First-principles data

| formula | symmetry | case | functional | remark | result |
|---|---|---|---|---|---|
| HfMn4Ga | No. 216 | neutral gallium on the hafnium site, relative to the pure elements, supercell of 24 atoms | HSE06 | doubtful: it includes the strain energy of another functional's geometry | formation enthalpy 0.64 eV |
| FeB4 | P63/mmc | Al substituting for B (7-fold site), 1 in 32 | r2SCAN | doubtful | substitution energy 1.77 eV |
| Ca6S5 | No. 12 | neutral sulfur monovacancy (site 3 of 3), S-rich limit, 33-atom supercell | PBEsol | - | formation enthalpy 4.74 eV |
| La2STe2 | No. 36 | (100) surface plane, 9.0 Å thick layer | rev-vdW-DF2 | doubtful: it includes the strain energy of another functional's geometry | γ_surf 0.73 J/m² |
| MgZr3O | No. 221 | boron replacing oxygen, 1 in every 8 substituted | AM05 | doubtful: it includes the strain energy of another functional's geometry | substitution energy 4.02 eV |
| purple plague (AuAl2) | - | sodium replacing aluminum, Na doping level: 3.12% | r2SCAN | doubtful | density of states within about 0.4 eV of the Fermi energy 0.332 states/eV per atom |
| Co5CuGa4 | P4/mmm | (110) surface, 8.0 Å film | BEEF-vdW | doubtful | vacuum work function 4.87 eV |
| TaCoCuAl | F-43m | (110) surface, 10.5 Å film | OFR2 | doubtful: it includes the strain energy of another functional's geometry | γ_surf 2.26 J/m² |
| 6R-TaSe2 | No. 160 | rhodium replacing tantalum (site 1 of 2), 1 in every 8 substituted | SOGGA | doubtful: it includes the strain energy of another functional's geometry | substitution energy 1.03 eV |
| Cu2HgSiTe4 | No. 31 | - | r2SCAN0 | - | calculated band gap 1.78 eV |
| Mg2GaAl3O8 | R3m | F substituting for O (next to 3 Al and 1 Mg), 1 in 32 | vdW-DF2 | doubtful: it includes the strain energy of another functional's geometry | substitution energy 1.14 eV |
| CaH4O2BrCl | No. 8 | - | WC | - | volume per atom 17.5 Å3/atom |
| In2Ga6AsSe7 | No. 1 | distant pair | rVV10 | - | pair binding energy (negative = bound) -0.067 eV |
| Eu2PtCuAl4 | No. 6 | - | PBEsol | - | density of states within about 0.4 eV of the Fermi energy 2.046 states/eV per atom; spin polarization around the Fermi energy 77.18 %; largest atomic spin magnetic moment 6.723 μ_B |
| Ga5Al2P7 | No. 8 | neutral phosphorus on the aluminum site (site 1 of 2), 42-atom simulation cell | vdW-DF3-opt1 | - | calculated largest gap near EF 0.756 eV; calculated energy separation between the highest filled and lowest empty states 0.320 eV |
| AgCu6 | No. 71 | (100) surface plane, 5.3 Å thick layer | LDA | - | vacuum work function 4.44 eV |